DFT results

Au4TaMg3 (P4/mmm, no. 123), same cell size and shape as Mg3HfAu4
functional: MACE-MPA-0 (machine-learned potential)
single-crystal elastic constant C44: 52.81 GPa
Voigt-Reuss-Hill Poisson ratio ν_VRH: 0.351
aggregate compressional wave velocity VP: 3.005 km s⁻¹
shear sound speed (polycrystalline): 1.439 km s⁻¹
Debye temperature from elastic constants: 182.5 K

Co2In2Cu (R3m)
functional: MACE-MPA-0 (machine-learned potential)
single-crystal elastic constant C44: 40.75 GPa
Voigt-Reuss-Hill Poisson ratio ν_VRH: 0.382
aggregate compressional wave velocity VP: 3.843 km s⁻¹
shear sound speed (polycrystalline): 1.681 km s⁻¹
Debye temperature from elastic constants: 225.3 K

PdSrSb (P63/mmc, no. 194)
functional: PET-OMat-S (machine-learned potential)
single-crystal elastic constant C44: 19.68 GPa
Voigt-Reuss-Hill Poisson ratio ν_VRH: 0.352
aggregate compressional wave velocity VP: 3.520 km s⁻¹
shear sound speed (polycrystalline): 1.681 km s⁻¹
Debye temperature from elastic constants: 185.7 K

FeNi4In5 (P4/mmm)
functional: MACE-MPA-0 (machine-learned potential)
single-crystal elastic constant C44: 58.41 GPa
Voigt-Reuss-Hill Poisson ratio ν_VRH: 0.362
aggregate compressional wave velocity VP: 4.122 km s⁻¹
shear sound speed (polycrystalline): 1.918 km s⁻¹
Debye temperature from elastic constants: 256.4 K

BeHgMgS3 (P3m1, no. 156)
functional: PET-OMAD-S+D3(BJ) (machine-learned potential)
single-crystal elastic constant C44: 17.74 GPa
Voigt-Reuss-Hill Poisson ratio ν_VRH: 0.365
aggregate compressional wave velocity VP: 4.541 km s⁻¹
shear sound speed (polycrystalline): 2.096 km s⁻¹
Debye temperature from elastic constants: 259.8 K

In5P2As2Sb (R3m, no. 160)
functional: PET-OMAD-S (machine-learned potential)
single-crystal elastic constant C44: 21.99 GPa
Voigt-Reuss-Hill Poisson ratio ν_VRH: 0.302
empirical Vickers hardness estimate: 3.693 GPa
aggregate compressional wave velocity VP: 4.019 km s⁻¹
shear sound speed (polycrystalline): 2.141 km s⁻¹
Debye temperature from elastic constants: 233.8 K

Co3IrZr2Si4 (P-4m2, no. 115)
functional: PET-OMat-S (machine-learned potential)
single-crystal elastic constant C44: 83.01 GPa
Voigt-Reuss-Hill Poisson ratio ν_VRH: 0.316
aggregate compressional wave velocity VP: 6.079 km s⁻¹
shear sound speed (polycrystalline): 3.156 km s⁻¹
Debye temperature from elastic constants: 435.3 K

VRuCu2 (P4/mmm)
functional: PET-OMat-S (machine-learned potential)
single-crystal elastic constant C44: 114.0 GPa
Voigt-Reuss-Hill Poisson ratio ν_VRH: 0.303

Hg2PbSiP4 (I-4)
functional: PET-OMAD-S+D3(BJ) (machine-learned potential)
single-crystal elastic constant C44: 39.38 GPa
Voigt-Reuss-Hill Poisson ratio ν_VRH: 0.331
aggregate compressional wave velocity VP: 4.019 km s⁻¹
shear sound speed (polycrystalline): 2.021 km s⁻¹
Debye temperature from elastic constants: 238.0 K

AlPtCoTi (I-4m2, no. 119)
functional: SevenNet-0 (machine-learned potential)
single-crystal elastic constant C44: 69.37 GPa
Voigt-Reuss-Hill Poisson ratio ν_VRH: 0.382
aggregate compressional wave velocity VP: 4.955 km s⁻¹
shear sound speed (polycrystalline): 2.166 km s⁻¹
Debye temperature from elastic constants: 303.7 K

LaRe2B2 (I4/mmm)
functional: PET-OMat-S (machine-learned potential)
single-crystal elastic constant C44: 11.56 GPa
Voigt-Reuss-Hill Poisson ratio ν_VRH: 0.334

Bi5Ir5Ta4 (I-4, no. 82)
functional: MACE-MPA-0+D3(BJ) (machine-learned potential)
single-crystal elastic constant C44: 18.01 GPa
Voigt-Reuss-Hill Poisson ratio ν_VRH: 0.438
aggregate compressional wave velocity VP: 3.013 km s⁻¹
shear sound speed (polycrystalline): 1.002 km s⁻¹
Debye temperature from elastic constants: 120.9 K

Cu (Fm-3m)
functional: DFT-PBEsol
single-crystal elastic constant C44: 91.92 GPa
Voigt-Reuss-Hill Poisson ratio ν_VRH: 0.341
aggregate compressional wave velocity VP: 5.110 km s⁻¹
shear sound speed (polycrystalline): 2.513 km s⁻¹
Debye temperature from elastic constants: 373.7 K
measured: C44 75 GPa (single crystal, 300 K), Poisson's ratio 0.343 (A1 (fcc)), longitudinal speed of sound 4600 m/s (293 K), transverse speed of sound 2.27 km/s (298 K), Debye temperature 315 K (fcc, mean value)

Al3MgZn4Rh4Ir4 (P-42m, no. 111)
functional: PET-OMAD-S (machine-learned potential)
single-crystal elastic constant C44: 118.4 GPa
Voigt-Reuss-Hill Poisson ratio ν_VRH: 0.292
aggregate compressional wave velocity VP: 5.195 km s⁻¹
shear sound speed (polycrystalline): 2.816 km s⁻¹
Debye temperature from elastic constants: 394.1 K

Mo4W3Nb2 (P-3m1, no. 164)
functional: MACE-MPA-0 (machine-learned potential)
single-crystal elastic constant C44: 157.0 GPa
Voigt-Reuss-Hill Poisson ratio ν_VRH: 0.328
aggregate compressional wave velocity VP: 6.235 km s⁻¹
shear sound speed (polycrystalline): 3.155 km s⁻¹
Debye temperature from elastic constants: 415.0 K

BaAu3Ni2 (P6/mmm)
functional: PET-OMat-S (machine-learned potential)
single-crystal elastic constant C44: 48.02 GPa
Voigt-Reuss-Hill Poisson ratio ν_VRH: 0.331
aggregate compressional wave velocity VP: 3.431 km s⁻¹
shear sound speed (polycrystalline): 1.724 km s⁻¹
Debye temperature from elastic constants: 213.3 K

NiMg3 (Pm-3m)
functional: DFT (r2SCAN)
single-crystal elastic constant C44: 60.05 GPa
Voigt-Reuss-Hill Poisson ratio ν_VRH: 0.282
aggregate compressional wave velocity VP: 5.770 km s⁻¹
shear sound speed (polycrystalline): 3.178 km s⁻¹
Debye temperature from elastic constants: 407.7 K

Al2CuSbSe2 (I-4m2, no. 119)
functional: PET-MAD-S 1.6 (machine-learned potential)
single-crystal elastic constant C44: 39.55 GPa
Voigt-Reuss-Hill Poisson ratio ν_VRH: 0.292
aggregate compressional wave velocity VP: 4.642 km s⁻¹
shear sound speed (polycrystalline): 2.517 km s⁻¹
Debye temperature from elastic constants: 289.5 K

H4GeNBr3 (R3, no. 146)
functional: SevenNet-0+D3(BJ) (machine-learned potential)
single-crystal elastic constant C44: 3.62 GPa
Voigt-Reuss-Hill Poisson ratio ν_VRH: 0.374

CdCuLaAs2 (P3m1, no. 156)
functional: PET-OMAD-S (machine-learned potential)
single-crystal elastic constant C44: 2.49 GPa
Voigt-Reuss-Hill Poisson ratio ν_VRH: 0.394

AlFeU (P-62m, no. 189)
functional: PET-OMat-S (machine-learned potential)
single-crystal elastic constant C44: 74.00 GPa
Voigt-Reuss-Hill Poisson ratio ν_VRH: 0.394

VIrGe (P-42m), on the lattice of TaIrGe
functional: DFT (r2SCAN)
single-crystal elastic constant C44: 66.43 GPa
Voigt-Reuss-Hill Poisson ratio ν_VRH: 0.277
aggregate compressional wave velocity VP: 4.551 km s⁻¹
shear sound speed (polycrystalline): 2.529 km s⁻¹
Debye temperature from elastic constants: 318.3 K

Be4RbP3 (R-3m, no. 166)
functional: MACE-MPA-0 (machine-learned potential)
single-crystal elastic constant C44: 33.53 GPa
Voigt-Reuss-Hill Poisson ratio ν_VRH: 0.231
aggregate compressional wave velocity VP: 6.861 km s⁻¹
shear sound speed (polycrystalline): 4.058 km s⁻¹
Debye temperature from elastic constants: 529.9 K

Ti3GeO (Pm-3m), on the lattice of Ti3PbO
functional: DFT (r2SCAN)
single-crystal elastic constant C44: 51.36 GPa
maximum local spin moment: 0.873 μB
Voigt-Reuss-Hill Poisson ratio ν_VRH: 0.202
aggregate compressional wave velocity VP: 5.581 km s⁻¹
shear sound speed (polycrystalline): 3.412 km s⁻¹
Debye temperature from elastic constants: 450.8 K

Fe6NiGe (P4/mmm)
functional: PET-OMat-S (machine-learned potential)
remark: doubtful: it relaxed to a cell whose proportions differ from the given one's by over 8%
single-crystal elastic constant C44: 103.9 GPa
Voigt-Reuss-Hill Poisson ratio ν_VRH: 0.358
aggregate compressional wave velocity VP: 5.037 km s⁻¹
shear sound speed (polycrystalline): 2.366 km s⁻¹
Debye temperature from elastic constants: 349.4 K

Al2Co2PtFeTi2 (P-4m2, no. 115)
functional: SevenNet-l3i5 (machine-learned potential)
single-crystal elastic constant C44: 75.15 GPa
Voigt-Reuss-Hill Poisson ratio ν_VRH: 0.371
aggregate compressional wave velocity VP: 5.541 km s⁻¹
shear sound speed (polycrystalline): 2.512 km s⁻¹
Debye temperature from elastic constants: 357.7 K

CdAt2 (I-42d, no. 122)
functional: PET-MAD-S 1.6 (machine-learned potential)
remark: doubtful: it relaxed to a cell whose proportions differ from the given one's by over 8%
single-crystal elastic constant C44: 6.60 GPa
Voigt-Reuss-Hill Poisson ratio ν_VRH: 0.348
aggregate compressional wave velocity VP: 1.653 km s⁻¹
shear sound speed (polycrystalline): 0.797 km s⁻¹
Debye temperature from elastic constants: 75.73 K

RbAlAsH (P63mc)
functional: PET-OMAD-S (machine-learned potential)
single-crystal elastic constant C44: 22.43 GPa
Voigt-Reuss-Hill Poisson ratio ν_VRH: 0.235
aggregate compressional wave velocity VP: 4.356 km s⁻¹
shear sound speed (polycrystalline): 2.563 km s⁻¹
Debye temperature from elastic constants: 298.2 K

Sc2MgSiSe6 (R-3, no. 148)
functional: SevenNet-l3i5 (machine-learned potential)
single-crystal elastic constant C44: 30.05 GPa
Voigt-Reuss-Hill Poisson ratio ν_VRH: 0.278
aggregate compressional wave velocity VP: 4.425 km s⁻¹
shear sound speed (polycrystalline): 2.456 km s⁻¹
Debye temperature from elastic constants: 286.4 K

Cs2K2Mg4Sb3As (I4mm)
functional: PET-OMAD-S (machine-learned potential)
single-crystal elastic constant C44: 8.80 GPa
Voigt-Reuss-Hill Poisson ratio ν_VRH: 0.244
aggregate compressional wave velocity VP: 3.132 km s⁻¹
shear sound speed (polycrystalline): 1.824 km s⁻¹
Debye temperature from elastic constants: 189.0 K

CSe2 (Pa-3, no. 205)
functional: optB88-vdW
single-crystal elastic constant C44: 4.81 GPa
Voigt-Reuss-Hill Poisson ratio ν_VRH: 0.405

Sn2SiSSe5 (P3m1), on the lattice of Sn2GeSSe5
functional: rVV10
single-crystal elastic constant C44: 10.08 GPa
Voigt-Reuss-Hill Poisson ratio ν_VRH: 0.303